HSE gives cubic Co3CuN in Pm-3m, #221 a largest spin moment on one atom of 1.875 μB. HSE gives a neutral Mo vacancy in LiLa2MoO6 in P21/c (40-atom cell) (remark: doubtful: two programs disagree under PBEsol) a largest spin moment on one atom of 0.782 μB. HSE predicts that the rhombohedral Ru2Ni2Cu3(11-20) surface in R3m, #160 (3.9 Å film) (remark: doubtful) has a largest spin moment on one atom of 1.461 μB. mBEEF predicts that rhombohedral ZrNbFeCo3 in R3m, #160 (remark: doubtful) has a largest spin moment on one atom of 2.314 μB. r²SCAN gives rhombohedral FeNi2GeO6 in R3, #146 a largest spin moment on one atom of 3.990 μB. r2SCAN+SOC predicts that cubic Ba2RuAlO6 in Fm-3m, #225 (remark: not the ground state) has a largest spin moment on one atom of 1.902 μB and a largest orbital moment on one atom, in size of 0.022 μB. r2SCAN+rVV10 gives FeSeO3F in P21/c (remark: not the ground state) a largest spin moment on one atom of 4.061 μB. r²SCAN gives hexagonal lithium manganese borate (remark: not the ground state) a largest spin moment on one atom of 4.291 μB. TASK gives orthorhombic GdMnGe2O7 in Cmme, #67 a largest spin moment on one atom of 6.754 μB. HSE gives monoclinic MnAgIn2SeS3 in Cm, #8 a largest spin moment on one atom of 4.339 μB. HSE12s gives the hexagonal Y2Co3Ge(10-10) surface in P63/mmc, #194 (13.4 Å film) (remark: doubtful: the cells may be in different spin or electronic states, so their differences needn't come from the stated change) a largest spin moment on one atom of 2.156 μB. r2SCAN+rVV10 predicts that the rhombohedral MgSc2MnO6(11-20) surface in R-3, #148 (10.5 Å film) has a largest spin moment on one atom of 2.612 μB.